DFT results

When a surface Zr atom (bonded to 6 O, and to Cl of the adsorbate; 1.1 Å below the adsorbate-free surface's top heavy atom; one of 2 alike) beside intact adsorbed AlCl3 on clean (-111)-oriented monoclinic ZrO2 surface (adsorption density 0.75 nm⁻²) is calculated with HSE06 ΔSCF on r2SCAN+rVV10 geometries (remark: its lab check passed, but had no case like this; its calibration, in a metal, may not carry over; at best metastable, as a reacted form is lower; less sure for a transition metal in a compound), the Zr 3d5/2 binding energy (referenced to the vacuum level of the adsorbate-free surface, calibrated to one measured line) is 186.92 eV.